First-principles data

1. gas-phase reaction Ti(N(CH3)2)2Cl2 → TiH(N(CH3)2)Cl2 + CH3NCH2: PBE0-D3(BJ) (remark: not checked against measurements) reaction enthalpy at 298 K 232.6 kJ/mol, reaction entropy at 298 K and 1 bar 171 J/(mol K)
2. diamond (C), Zn_C, ground-state configuration in each charge state: r²SCAN (remark: the spin is unsure) transition level above valence band (0/-1) 1.55 eV, pressure coefficient of the transition level's height above the valence band (0/-1) 1 meV/GPa, pressure coefficient of the transition level's depth below the conduction band (0/-1) 4 meV/GPa
3. CH3OH* → CH3* + OH* step on the ScSi(010) slab with Sc and Si in its terminating layer (bulk axis order c < a < b): r2SCAN+rVV10//rev-vdW-DF2 (remark: not checked against measurements; the program warned about an electronic state) reaction energy (each species adsorbed separately) -2.03 eV
4. α-quartz SiO2(0001) with 9.7 F per nm²: r2SCAN ΔSCF on r2SCAN+rVV10 geometries (remark: its lab check passed, but had no case like this) core-level Si 2p3/2 binding energy (interior line, about 5 Å deep, from the vacuum level, calibrated to one measured line) 109.69 eV, core-level O 1s binding energy (interior line, about 5 Å deep, from the vacuum level, calibrated to one measured line) 539.00 eV
5. cyclo[CH(SiH3)CHCHCHCH] adsorbed on Ni/Si-terminated NiSi(111): rev-vdW-DF2 (remark: this method missed its lab check) adsorption energy (negative if bound) -1.81 eV, formation energy (against SiH4(g), CH4(g) and H2(g)) 4.19 eV
6. gaseous SiF3(OiPr), name: trifluoro(isopropoxy)silane: ωB97M-V//ωB97X-D3(BJ) (remark: the ion is at best metastable) Si 3p share of the extra electron's orbital in the relaxed anion 32 %, Si 3s share of the extra electron's orbital in the relaxed anion 32 %, F 2p share of the extra electron's orbital in the relaxed anion 19 %, share of the extra electron's orbital in the relaxed anion that lies outside the free atoms' occupied shells 10 %, root-mean-square radius of the extra electron's orbital in the relaxed anion 1.8 Å
7. reaction SiH4* + I* → SiH3* + HI* on Si-terminated ZrSi2(021) (axes c < a < b): harmonic transition-state theory on optB88-vdW//rev-vdW-DF2 (remark: the same calculation in rev-vdW-DF2 missed its lab check on barriers) log10 of the forward rate constant in s⁻¹ (200 °C, per site at unit coverages) -5.0, log10 of the forward rate constant in s⁻¹ (300 °C, per site at unit coverages) -2.1, log10 of the forward rate constant in s⁻¹ (400 °C, per site at unit coverages) 0.0, log10 of the backward rate constant in s⁻¹ (300 °C, per site at unit coverages) 3.9
8. cubic zirconium ruthenium carbide (ZrRu3C) (space group No. 221), relaxed using the r2SCAN functional: PBEsol + Boltzmann transport with a constant relaxation time (remark: the same calculation in r2SCAN missed its lab check on Hall coefficients for a constant mean free path; the mean Hall coefficient's sign depends on the scattering that is assumed) ordinary weak-field Hall coefficient at 295 K (negative if electron-like) 2.04 ×10⁻¹⁰ m³/C